DFT results

Y/Al co-doped SrTiO3 perovskite (1 Y replacing Sr and 1 Al replacing Ti per 8 f.u.), one special quasirandom structure, stress-free geometry, space group P1, pseudocubic a ≤ b ≤ c, mechanically clamped single domain at 0 K / PBEsol (remark: the same calculation in r2SCAN+rVV10 missed its lab check; the cell is polar, so this may be a frozen ferroelectric's response; omits the quantum motion that keeps real SrTiO3 non-polar) / lowest principal static permittivity 80.8 / middle principal static permittivity 112 / highest principal static permittivity 186
TiO2 in the rutile structure with Be on 1 of the Ti sites and H on 2 of the interstitial sites in 16 formula units, lowest-energy configuration found, relaxed to zero stress, space group P1, ideal rutile axes with a ≤ b, single domain at 0 K and constant strain / LDA (remark: the same calculation in r2SCAN+rVV10 missed its lab check; the rutile cell is partly reconstructed; the rutile cell can't hold a distortion that may lower it; the cell is polar, so this may be a frozen ferroelectric's response; undoped rutile TiO2 comes out much too soft) / lowest principal static permittivity 79.5 / middle principal static permittivity 93.0 / highest principal static permittivity 168
rock-salt MgO supercell with 4 of its 16 Mg atoms replaced by Be, one quasi-random cell, (111) film at +1% biaxial strain, space group P1, pseudocubic axes a ≤ b ≤ c, single domain at 0 K and fixed strain / LDA (remark: the same calculation in r2SCAN+rVV10 missed its lab check; for one orientation of the dopants; r2SCAN+rVV10 misses the rise in permittivity seen in real (Be,Mg)O films) / lowest principal static permittivity 8.96 / middle principal static permittivity 9.28 / highest principal static permittivity 11.6
PrAlO3 perovskite, sp. gr. R-3c, zero-stress lattice held fixed, one domain at 0 K, pseudocubic a, b, c from shortest to longest / r2SCAN+rVV10 with PBEsol's Born charges and ε∞ / lowest principal static permittivity 21.0 / middle principal static permittivity 21.1 / highest principal static permittivity 27.6
anatase cell of 16 TiO2 units in which erbium replaces 2 of the titanium atoms and 1 oxygen atom is missing, lowest-energy configuration in the search, zero-stress geometry, symmetry P1, a ≤ b along the parent anatase axes, single-domain crystal at constant strain, 0 K / r2SCAN+rVV10 with PBEsol's Born charges and ε∞ (remark: this method missed its lab check; the anatase cell is probably only metastable; functionals disagree on whether it's polar; the cell is polar, so this may be a frozen ferroelectric's response) / lowest principal static permittivity 23.7 / middle principal static permittivity 47.6 / highest principal static permittivity 58.0
rutile TiO2 with 1 In for Ti and 1 Sb for Ti in 8 formula units, lowest arrangement found, stress-free, space group Cm, the ideal rutile cell's axes a ≤ b, single domain at 0 K and fixed strain / LDA (remark: the same calculation in r2SCAN+rVV10 missed its lab check; the cell is polar, so this may be a frozen ferroelectric's response; undoped rutile TiO2 comes out much too soft) / lowest principal static permittivity 70.3 / middle principal static permittivity 85.1 / highest principal static permittivity 126
a (110) superlattice of rutile TiO2 and SnO2, 1 and 3 cation planes in turn, stress-free, space group Pm, the ideal rutile cell's axes a ≤ b, single domain at 0 K and fixed strain / PBEsol (remark: the same calculation in r2SCAN+rVV10 missed its lab check; undoped rutile TiO2 comes out much too soft) / lowest principal static permittivity 17.1 / middle principal static permittivity 18.0 / highest principal static permittivity 43.7
oxygen-deficient Y-doped rutile TiO2 (2 Ti-site Y and 1 O vacancy in 8 f.u.), film orientation: (001), biaxial strain: -2%, configuration: lowest-energy found, space group: Imm2, axes: ideal rutile (a ≤ b), single domain, T: 0 K, strain fixed / r2SCAN+rVV10 with PBEsol's Born charges and ε∞ (remark: this method missed its lab check; undoped rutile TiO2 comes out much too soft) / lowest principal static permittivity 13.9 / middle principal static permittivity 55.1 / highest principal static permittivity 61.0
4-formula-unit SrTiO3 perovskite supercell with 3 Ba substituted for Sr, lowest arrangement found, (111) film clamped to the lattice of SrRuO3, space group Pm, pseudocubic axes a ≤ b ≤ c, single domain at 0 K and fixed strain / PBEsol (remark: the same calculation in r2SCAN+rVV10 missed its lab check; functionals disagree over twofold along one direction; for one orientation of the dopants; the cell is polar, so this may be a frozen ferroelectric's response; omits the quantum motion that keeps real SrTiO3 non-polar) / lowest principal static permittivity 71.6 / middle principal static permittivity 107 / highest principal static permittivity 110
a (110) superlattice of rutile TiO2 and HfO2, 3 and 1 cation planes in turn, stress-free, space group Pm, the ideal rutile cell's axes a ≤ b, single domain at 0 K and fixed strain / LDA (remark: the same calculation in r2SCAN+rVV10 missed its lab check; the rutile cell can't hold a distortion that may lower it; the cell is polar, so this may be a frozen ferroelectric's response; its symmetry isn't settled; undoped rutile TiO2 comes out much too soft) / lowest principal static permittivity 33.0 / middle principal static permittivity 98.6 / highest principal static permittivity 308
rutile TiO2/ZrO2 (001) superlattice, 5 and 1 cation planes in turn, stress-free, space group Cmcm, the ideal rutile cell's axes a ≤ b, single domain at 0 K and fixed strain / LDA (remark: the same calculation in r2SCAN+rVV10 missed its lab check; the rutile cell can't hold a distortion that may lower it; functionals disagree over twofold along one direction; undoped rutile TiO2 comes out much too soft) / lowest principal static permittivity 93.5 / middle principal static permittivity 129 / highest principal static permittivity 372
8-formula-unit BaTiO3 perovskite supercell with 7 Ca substituted for Ba, one quasi-random cell, stress-free, space group Pm, pseudocubic axes a ≤ b ≤ c, single domain at 0 K and fixed strain / LDA (remark: the same calculation in r2SCAN+rVV10 missed its lab check; the cell is polar, so this may be a frozen ferroelectric's response) / lowest principal static permittivity 40.9 / middle principal static permittivity 81.7 / highest principal static permittivity 167
rutile TiO2/SiO2 (001) superlattice, 1 and 1 cation planes in turn, stress-free, space group Cmmm, the ideal rutile cell's axes a ≤ b, single domain at 0 K and fixed strain / r2SCAN+rVV10 with PBEsol's Born charges and ε∞ (remark: this method missed its lab check; functionals disagree over twofold along one direction; undoped rutile TiO2 comes out much too soft) / lowest principal static permittivity 19.1 / middle principal static permittivity 33.5 / highest principal static permittivity 125
rutile TiO2 with 2 In for Ti and 1 O vacancy in 8 formula units, lowest arrangement found, stress-free, space group Imm2, the ideal rutile cell's axes a ≤ b, single domain at 0 K and fixed strain / r2SCAN+rVV10 with PBEsol's Born charges and ε∞ (remark: this method missed its lab check; undoped rutile TiO2 comes out much too soft) / lowest principal static permittivity 15.2 / middle principal static permittivity 32.8 / highest principal static permittivity 53.9
perovskite SrTiO3 with 5 Sn for Ti in 8 formula units, one quasi-random cell, stress-free, space group P1, pseudocubic axes a ≤ b ≤ c, single domain at 0 K and fixed strain / PBEsol (remark: the same calculation in r2SCAN+rVV10 missed its lab check; the cell is polar, so this may be a frozen ferroelectric's response; omits the quantum motion that keeps real SrTiO3 non-polar) / lowest principal static permittivity 25.8 / middle principal static permittivity 31.3 / highest principal static permittivity 34.4
perovskite BaTiO3 with 7 Zr for Ti in 8 formula units, one quasi-random cell, stress-free, space group P1, pseudocubic axes a ≤ b ≤ c, single domain at 0 K and fixed strain / PBEsol (remark: the same calculation in r2SCAN+rVV10 missed its lab check; a very soft mode makes the permittivity uncertain along one axis; functionals disagree on whether it's polar; the cell is polar, so this may be a frozen ferroelectric's response) / lowest principal static permittivity 109 / middle principal static permittivity 143 / highest principal static permittivity 191